Computed values

When a substitutional potassium dopant in diamond cubic silicon (q = 0, 1 unpaired e⁻, off-site K) is calculated with r2SCAN, the off-center displacement of K is 1.00 Å.